First-principles data

With hybrid DFT (HSE06), we obtain for a Si vacancy near the interface of SiO2 on relaxed Si0.5Ge0.5(001) (1.8 Å into the Si0.5Ge0.5 from interface 2, at a site bonded to 1 Ge + 1 O + 2 Si) (remark: one site in one model; not converged with the cell's size; this method missed its lab check) a 0/-1 CTL relative to the Si₀.₅Ge₀.₅ VBM of 0.24 eV, a CTL (0/-1) depth below the Si₀.₅Ge₀.₅ CBM of 0.68 eV, an E(0/-1) − EV, with EV of amorphous SiO₂ of 4.50 eV, an E_CBM(a-SiO₂) − ε(0/-1) of 2.97 eV, a -1/-2 CTL relative to the Si₀.₅Ge₀.₅ VBM of 0.69 eV and a CTL (-1/-2) depth below the Si₀.₅Ge₀.₅ CBM of 0.23 eV.